{"formula": "shorted FeCAP made of (001)-oriented Pca21 HfO2 and Mo(110) electrodes", "case": "8 cation planes thick, bcc Mo strained to fit the film, abrupt single-domain model, polarization counted from cubic fluorite, with 1 O removed for each outermost cation at its top interface, polarized toward the top interface", "xc": "r2SCAN+rVV10", "remark": "not checked against measurements", "out-of-plane zero-field polarization of the structure in the film's middle (counted from cubic fluorite) [μC/cm²]": 44.3, "electric displacement field in the film's middle [μC/cm²]": 41.6, "out-of-plane strain in the film's middle (relative to the bulk at the same in-plane lattice) [%]": 0.4, "mean out-of-plane polar cation-anion offset in the bulk [Å]": 0.29}
{"formula": "a shorted capacitor of polar (Pca21) HfO2 (111) between Ru(0001) electrodes", "case": "6 cation planes thick, hcp Ru strained to fit the film, abrupt single-domain model, polarization counted from cubic fluorite, with 1 O removed for each outermost cation at its top interface, polarized toward the top interface", "xc": "r2SCAN+rVV10", "remark": "not checked against measurements", "out-of-plane zero-field polarization of the structure in the film's middle (counted from cubic fluorite) [μC/cm²]": 27.0, "electric displacement field in the film's middle [μC/cm²]": 25.9, "out-of-plane strain in the film's middle (relative to the bulk at the same in-plane lattice) [%]": 0.2, "mean out-of-plane polar cation-anion offset in the bulk [Å]": 0.17}
{"formula": "short-circuited CoSi2(001)/Hf0.5Zr0.5O2(001)/CoSi2(001) capacitor with a ferroelectric Pca2_1 film and Si-terminated electrodes", "case": "8 cation planes thick, ordered alloy, fluorite-type CoSi2 strained to fit the film, abrupt single-domain model, polarization counted from cubic fluorite, with 1/2 N added for each outermost cation at its top interface, polarized toward the top interface", "xc": "r2SCAN+rVV10", "remark": "not checked against measurements; the electrode is strained by up to 5.1%", "out-of-plane zero-field polarization of the structure in the film's middle (counted from cubic fluorite) [μC/cm²]": 50.5, "electric displacement field in the film's middle [μC/cm²]": 49.3, "out-of-plane strain in the film's middle (relative to the bulk at the same in-plane lattice) [%]": 0.1}
{"formula": "ferroelectric orthorhombic (Pca2_1) Hf0.5Zr0.5O2(001) sandwiched between RuAl(110) electrodes under short-circuit conditions", "case": "8 cation planes thick, ordered alloy, CsCl-type RuAl strained to fit the film, abrupt single-domain model, polarization counted from cubic fluorite, with 1 O removed for each outermost cation at its top interface, polarized away from the top interface", "xc": "r2SCAN+rVV10", "remark": "not checked against measurements", "out-of-plane zero-field polarization of the structure in the film's middle (counted from cubic fluorite) [μC/cm²]": 56.6, "electric displacement field in the film's middle [μC/cm²]": 57.3, "out-of-plane strain in the film's middle (relative to the bulk at the same in-plane lattice) [%]": -0.2, "mean out-of-plane polar cation-anion offset in the bulk [Å]": 0.29}
{"formula": "zero-bias junction of w-Al0.67Sc0.33N(0001) with Ti-terminated TiN(111) on both sides", "case": "8 cation layers, zigzag-chain ordered alloy, rock-salt TiN lattice-matched to the film, abrupt monodomain, interfacial electrode metal plane at the top interface substituted by W, polarization directed away from the top interface", "xc": "r2SCAN+rVV10", "remark": "not checked against measurements; the electrode is strained by up to 5.6%; an electrode reconstructed", "out-of-plane zero-field polarization of the structure in the film's middle (counted from the layered hexagonal structure) [μC/cm²]": 112.1, "electric displacement field in the film's middle [μC/cm²]": 114.9, "out-of-plane strain in the film's middle (relative to the bulk at the same in-plane lattice) [%]": 0.8}
{"formula": "w-Al0.67Sc0.33N(0001) capacitor (Mo(110) electrodes, shorted, V = 0)", "case": "8 cation planes thick, ordered alloy with zigzag chains of the rarer cation, bcc Mo strained to fit the film, abrupt single-domain model, with Al in place of all the outermost cations at its top interface, polarized away from the top interface", "xc": "r2SCAN+rVV10", "remark": "not checked against measurements", "out-of-plane zero-field polarization of the structure in the film's middle (counted from the layered hexagonal structure) [μC/cm²]": 110.0, "electric displacement field in the film's middle [μC/cm²]": 111.3, "out-of-plane strain in the film's middle (relative to the bulk at the same in-plane lattice) [%]": 0.4, "mean out-of-plane polar cation-anion offset in the bulk [Å]": 0.50}
{"formula": "P4mm PbTiO3(001) slab between two RuO2-terminated SrRuO3(001) electrodes held at the same potential", "case": "17 cation layers, PbO-terminated, cubic perovskite SrRuO3 electrodes clamped to the film's in-plane lattice, abrupt interfaces, single-domain state, La-terminated top interface (all outermost film cations replaced), downward polarization away from the top interface", "xc": "r2SCAN+rVV10", "remark": "not checked against measurements; carriers spilled into the film in r2SCAN+rVV10, so barriers and fields reflect a pinned band edge, not the interface", "out-of-plane zero-field polarization of the structure in the film's middle [μC/cm²]": 79.7}
{"formula": "a shorted capacitor of wurtzite Zn0.67Mg0.33O (0001) between Si-ended CoSi2(111) electrodes", "case": "8 cation planes thick, ordered alloy with zigzag chains of the rarer cation, fluorite-type CoSi2 strained to fit the film, single domain", "xc": "r2SCAN+rVV10", "remark": "not checked against measurements; an electrode reconstructed; an interface reacted; a band edge is near the Fermi level in r2SCAN+rVV10, so carriers may spill into the film", "out-of-plane zero-field polarization of the structure in the film's middle (counted from the layered hexagonal structure) [μC/cm²]": 83.9, "electric displacement field in the film's middle [μC/cm²]": 84.7}
{"formula": "shorted FeCAP made of (001)-oriented Pca21 Hf0.5Zr0.5O2 and W(110) electrodes", "case": "8 cation planes thick, ordered alloy, bcc W strained to fit the film, single domain, polarization counted from cubic fluorite, with Ge in place of all the outermost cations at its top interface, polarized away from the top interface", "xc": "r2SCAN+rVV10", "remark": "not checked against measurements; an interface reacted", "out-of-plane zero-field polarization of the structure in the film's middle (counted from cubic fluorite) [μC/cm²]": 47.4, "electric displacement field in the film's middle [μC/cm²]": 45.7, "out-of-plane strain in the film's middle (relative to the bulk at the same in-plane lattice) [%]": 0.1}
{"formula": "wurtzite-structured ZnO(0001) thin film with cobalt (0001) top and bottom electrodes shorted together", "case": "film of 8 cation planes, hcp Co strained in-plane to the film, abrupt interfaces and a single domain", "xc": "r2SCAN+rVV10", "remark": "not checked against measurements; an electrode reconstructed; carriers spilled into the film in r2SCAN+rVV10, so barriers and fields reflect a pinned band edge, not the interface", "out-of-plane zero-field polarization of the structure in the film's middle (counted from the layered hexagonal structure) [μC/cm²]": 87.7, "electric displacement field in the film's middle [μC/cm²]": 90.1}
{"formula": "FE Hf0.5Zr0.5O2(111) (Pca2_1) between (111)-oriented platinum plates with no voltage across them", "case": "6 cation planes thick, ordered alloy, fcc Pt strained to fit the film, abrupt single-domain model, polarization counted from cubic fluorite, with 1/2 O removed for each outermost cation at its top interface, polarized toward the top interface", "xc": "r2SCAN+rVV10", "remark": "not checked against measurements; an electrode reconstructed", "out-of-plane zero-field polarization of the structure in the film's middle (counted from cubic fluorite) [μC/cm²]": 29.6, "electric displacement field in the film's middle [μC/cm²]": 28.9, "out-of-plane strain in the film's middle (relative to the bulk at the same in-plane lattice) [%]": 0.0}
{"formula": "(001)-oriented polar orthorhombic Hf0.5Zr0.5O2 (space group Pca2_1) between short-circuited titanium-terminated TiN(111) electrodes", "case": "N = 8 cation planes, ordered alloy, strained rock-salt TiN fitted to the film, atomically sharp single-domain model, polarization referenced to cubic fluorite, Ta replacing the electrode metal in the plane touching the top interface, polarization directed away from the top interface", "xc": "r2SCAN+rVV10", "remark": "not checked against measurements; the film became distorted at an interface", "out-of-plane zero-field polarization of the structure in the film's middle (counted from cubic fluorite) [μC/cm²]": 48.8, "electric displacement field in the film's middle [μC/cm²]": 47.2, "out-of-plane strain in the film's middle (relative to the bulk at the same in-plane lattice) [%]": 0.2, "mean out-of-plane polar cation-anion offset in the bulk [Å]": 0.29}